Computed values

Crystal & Space group & Case & Method & Remark & Result \\
\hline
gas-phase reaction P(tBu)Cl2 → PCl2 + tBu & - & - & a collision-limit estimate on PBE0-D3(BJ) & not checked against measurements & log10 of an upper bound on the high-pressure rate constant in s⁻¹ at 200 °C -7.6; log10 of an upper bound on the high-pressure rate constant in s⁻¹ at 300 °C -2.8; log10 of an upper bound on the high-pressure rate constant in s⁻¹ at 400 °C 0.6 \\
an isolated pair of neutral Al and Ti atoms & - & lowest electronic state found, relative to the separate atoms & scalar-relativistic CCSD(T) & not checked against measurements; less sure, as one determinant describes the pair poorly & pair potential V(r) at r = 0.8 Å 165.3 eV; pair potential V(r) at r = 1.1 Å 46.30 eV \\
supported Ir_4 cluster on NH2- and NH-covered β-Si3N4(10-10) (4.5 and 4.5 per nm², respectively) & - & not reacted with the substrate & HSE06+D3(BJ)//r²SCAN+rVV10 & the same calculation in r2SCAN+rVV10 missed its lab check; may include a change of the surface itself; an atom lies within the surface; a lower flat form between the capping groups may have been missed; rests on an intact structure that is metastable against reacting with the surface & energy of the heaped or upright form less the flat-lying form -0.45 eV \\
[Ga(C6H4O2)(H2O)4]⁺(aq) + C6H4O2²⁻(aq) ⇌ [Ga(C6H4O2)2(H2O)]⁻(aq) + 3 H2O & - & ligand, in any protonation state: catecholate & ωB97M-V/SMD//B3LYP-D4 with 12 explicit outer waters & this method missed its lab check; the method's mean absolute error on like measurements is 1.8 log units & binding constant expressed as log10 K at 25 °C 18.0; standard molar Gibbs energy of reaction at 25 °C -102.7 kJ/mol \\
4H-SiC & P63mc, No. 186 & silver at an interstitial site, net magnetization 1 μB (q = 0), 0 μB (q = -1), metastable geometry for q = -1 & HSE06 + one-dimensional multiphonon theory & one charge is never the lowest (negative U); such values missed their lab check badly, and real capture can be far faster & σ_n(T = 300 K) for direct multiphonon capture of an electron at a defect of charge 0 9.3e-15 cm²; σ_n(T = 150 K) for direct multiphonon capture of an electron at a defect of charge 0 1.2e-14 cm²; σ_n(T = 450 K) for direct multiphonon capture of an electron at a defect of charge 0 7.9e-15 cm²; electron capture coefficient C_n at 300 K by direct multiphonon capture, initial charge state 0 1.8e-07 cm³/s; apparent activation energy for thermally activated electron capture, from σ_n(T) near 300 K, capture at charge 0 -0.01 eV \\
In interstitial in amorphous SiOCN with an H content of 11% & - & energetically preferred site of each cell, arithmetic mean over cells & HSE06 on r²SCAN geometries & not checked against measurements; the glass is a bond-switching model & transition level ε(+/0) measured from the VBM 3.75 eV \\
the reaction AlH(CH3)* → Al(CH3)* + H* on Al-terminated γ-TiAl(110) & - & - & harmonic transition-state theory on r²SCAN+rVV10//rev-vdW-DF2 & the same calculation in rev-vdW-DF2 missed its lab check on barriers; no saddle, as the path falls straight to the products; the slab's lower magnetic state isn't used & 200 °C forward rate constant, log10(k/s⁻¹) 12.4; 300 °C forward rate constant, log10(k/s⁻¹) 12.5; 400 °C forward rate constant, log10(k/s⁻¹) 12.5; log10 of the reverse rate constant in s⁻¹ at 300 °C, per site at unit coverages 6.9 \\
bare Al(110) following fluorine adsorption, 6.7 × 10¹⁴ cm⁻² F added & - & 0.90 nm² supercell & r²SCAN+rVV10 & a rebuilt layer, which a real surface needn't reach & broken backbonds per supercell 6 \\
zinc and silicon co-doped AlN, rocksalt phase, at 25% and 25% of the cation sites, respectively & - & unstressed, disorder represented by a single Al24Zn12Si12N48 quasirandom cell & DFT-PBEsol & not checked against measurements & a 4.077 angstrom \\
the gas-phase protolysis SiH2Cl2 + H2O2 → SiH2ClOOH + HCl & - & - & PBE0-D3(BJ)//ωB97X-D3(BJ) & - & ΔH_r(T = 298 K) 6.2 kJ/mol \\
CH2CHCHCH2O adsorbed on Rh(111) & - & - & RPBE//rev-vdW-DF2 & the same calculation in rev-vdW-DF2 missed its lab check & E_form (ref. CH4(g), H2O(g), H2(g)) 5.31 eV \\
YNi4B & P6/mmm & - & r²SCAN + SOC + Boltzmann transport & the same calculation in r2SCAN missed its lab check & a-axis electron mean free path at 295 K, ρλ/ρ_ph 8.60 nm; phonon-limited electron mean free path at 295 K along the c axis, calculated as ρλ divided by the phonon-limited resistivity 9.32 nm; current-weighted average electronic mean free path in the a direction at 295 K 9.90 nm; c-axis electron mean free path at 295 K (current-weighted average) 10.0 nm \\
HfZrO4 & Pc & Mg on Hf's site, polar orthorhombic phase, Hf and Zr in alternate (001) planes, charge -1, spin 1/2, about C1 symmetry & r²SCAN on HSE06 geometries & - & summed spin population Σρ(Hf) -0.01 electrons; summed spin population Σρ(Mg) -0.01 electrons; summed spin population Σρ(O) 1.03 electrons; summed spin population Σρ(Zr) -0.02 electrons \\
TiN & Fm-3m & free-standing 0.79 nm diameter [111] nanowire, 38 atoms per repeat, as Ti19N19 & RPBE on rescaled r²SCAN geometries & - & density of states at the Fermi level 0.720 states/(eV atom) \\
amorphous SiO2 with 4.1 OH per nm², carrying the product of O-H* + Mo(cht)(CO)3 → O-Mo(CO)3(cht·H)* & - & H2 adsorbed, surface cell area 1.45 nm² & r²SCAN+rVV10 & one patch of a glass that a learned potential made; the slab has a lower form & change in the cell's dipole moment on adsorption (positive if its positive end points outward) -0.09 e Å; ZPE correction to the adsorption energy 0.07 eV; harmonic entropy change of adsorption, ΔS_ads(250 °C, 1 bar) -83 J/(mol K) \\
gas-phase dissociation GaCl2(dmae)⁻ (rearranged) → GaCl(dmae)⁻ + Cl & - & dmae: 2-dimethylaminoethoxo & ωB97M-V//ωB97X-D3(BJ) & not checked against measurements & ΔE of dissociation at 0 K 2.94 eV \\
Ga2O3 in the amorphous state & - & Ga atom (bonded to 5 O at 1.85 to 2.09 Å), sample 4, generated by quenching, no defect introduced & DFT-r2SCAN & such values missed their lab check; a learned potential made the glass; the sign means little, as η is near 1 & ⁷¹Ga quadrupolar coupling constant C_Q -9.1 MHz; electric field gradient asymmetry parameter 0.96 \\
gas-phase reaction TaCl(NMe2)4 → Ta(NMe2)4 + Cl & - & - & a collision-limit estimate on ωB97M(2)//PBE0-D3(BJ) & not checked against measurements & log10 of an upper bound on the high-pressure rate constant in s⁻¹ at 200 °C -30.1; log10 of an upper bound on the high-pressure rate constant in s⁻¹ at 300 °C -21.9; log10 of an upper bound on the high-pressure rate constant in s⁻¹ at 400 °C -16.2 \\
a Si dangling bond (backed by two Si and one O) with added NH2 near the interface of HfO2/SiO2 on Si(001) & - & 0.6 Å into the Si from interface 1, the upper (001) face of Si against SiO2 & HISS & one site in one model; the site was built around H, so may be tight; a lower structure may be missing; not checked against measurements & binding energy (positive if bound) relative to a free NH2 radical, charge 0 before and after 4.00 eV; binding energy (positive if bound) relative to a free NH2 radical (Fermi level at the VBM of Si) 3.50 eV; binding energy (positive if bound) relative to a free NH2 radical (Fermi level at mid-gap of Si) 4.00 eV; binding energy (positive if bound) relative to a free NH2 radical (Fermi level at the CBM of Si) 4.00 eV \\
gas-phase DEA reaction GaClI2 + e⁻ → GaClI + I⁻ & - & - & r²SCAN-D4//ωB97X-D3(BJ) & not checked against measurements & thermochemical onset at 0 K -0.21 eV \\
Ge–H bond cleavage in the germanium cluster model GeH(GeH3)2-H by OH⁻ in aqueous solution & - & 1 further explicit water, etchant at 1 mol/L, direct path with no adduct & PBE0-D3(BJ)/SMD//B3LYP-D4 & this method missed its lab check; the change with temperature is unreliable; with so few waters the separated reactants lie too high, so the etchant seems too reactive; ωB97M-V's barriers for Ge and SiGe are far above those from measured etch rates & log₁₀(k_TST/s⁻¹) per bond (80 °C, [etchant] = 1 M) -3.2 \\
gas-phase reaction La(dmap)3 + H2O → La(OH)(dmap)2 + Hdmap & - & dmap: 1-dimethylamino-2-propoxo & r²SCAN-D4//PBE0-D3(BJ) & not checked against measurements; the saddle lies below the separated products; the reactants first form a complex; the barrier from the reactants' complex may be much higher & enthalpy of activation at 298 K (one step, relative to separated reactants) -64.8 kJ/mol \\
Si(100)(2×1)-H, one H atop each dimer atom & - & etch step (*Si)2(*SiH)Si(OH) + H2O2(g) → (*Si)2Si(OH)2 + *SiH(OH) (H2O2 breaking the Si-Si dimer bond), 1.18 nm² supercell & ωB97M-V//r²SCAN+rVV10 & not checked against measurements & adsorption energy of the unreacted molecule (negative = exothermic) -0.38 eV; ΔE_rxn (separated reactants → product) -5.68 eV \\
monoclinic Al1 Au1 & P21/m, No. 11 & Au–Al vacancy pair, β = 92° & PBEsol + transition-state theory with r²SCAN vibrations & the same calculation in r2SCAN missed its lab check on diffusion in compounds; a lower path may exist & common logarithm of the defect's diffusion coefficient, in cm²·s⁻¹, at 300 °C across (001) -8.0 \\